DFT results

According to DFT (r2SCAN), a nearest-neighbor Be_Si–P_Si pair in 4H-SiC (4H, charge -1, sites Si[4 C, 1.88–1.89 Å] and Si[4 C, 1.89–1.90 Å]) (remark: such values missed their lab check) has an initial-state C 1s core-level binding energy shift relative to the pristine crystal for an atom 1.1 Å from the defect center of -0.48 eV, an initial-state C 1s core-level binding energy shift relative to the pristine crystal for an atom 2.1 Å from the defect center of -1.37 eV, an initial-state C 1s core-level binding-energy shift relative to the perfect crystal, averaged over 2 atoms 2.4 Å from the defect center of 0.41 eV, an initial-state ΔE_B(Si 2p) w.r.t. perfect crystal (avg. of 2 atoms at r = 2.6 Å from defect center, lower-valued of 2 site types at this r) of -0.51 eV, a silicon 2p initial-state chemical shift in binding energy, referenced to the perfect lattice and averaged over the 2 atoms in the higher-valued of 2 distinct sets lying 2.6 Å from the centre of the defect of -0.39 eV and an initial-state C 1s core-level binding-energy shift relative to the perfect crystal, averaged over 2 atoms 3.0 Å from the defect center of -1.38 eV.

At the DFT (r2SCAN) level, As on C's site next to Be on C's site in C in Fd-3m (charge +1) (remark: such values missed their lab check; one k-point can split like atoms by about 0.3 eV) shows an initial-state C 1s core-level binding-energy shift relative to the perfect crystal, averaged over 3 atoms 1.7 Å from the defect center of 0.19 eV, an initial-state C 1s core-level binding-energy shift relative to the perfect crystal, averaged over 3 atoms 2.5 Å from the defect center of 0.51 eV, an initial-state C 1s core-level binding-energy shift relative to the perfect crystal, averaged over 3 atoms 2.7 Å from the defect center of 1.47 eV, an initial-state C 1s core-level binding-energy shift relative to the perfect crystal, averaged over 2 atoms 2.9 Å from the defect center of 0.73 eV, an initial-state C 1s core-level binding-energy shift relative to the perfect crystal, averaged over 3 atoms 3.1 Å from the defect center of 1.13 eV and an initial-state C 1s core-level binding-energy shift relative to the perfect crystal, averaged over 2 atoms 3.7 Å from the defect center of 0.89 eV.